Computed values

crystal	system	functional	remark	log10(k_f/s⁻¹) at 200 °C	log10(k_f/s⁻¹) at 300 °C	log10(k_f/s⁻¹) at 400 °C	300 °C reverse rate constant per site at unit coverages, log10(k/s⁻¹)	log10 of the reactive sticking coefficient at 300 °C
the reaction Ru(C6H6)(chd)* → Ru(chd)* + C6H6* on Ru(0001)	chd: 1,3-cyclohexadiene	harmonic transition-state theory on optB88-vdW//rev-vdW-DF2	the same calculation in rev-vdW-DF2 missed its lab check on barriers; the path may rise further; only an estimate, as no saddle converged	1.9	3.8	5.1	-18.7	-0.1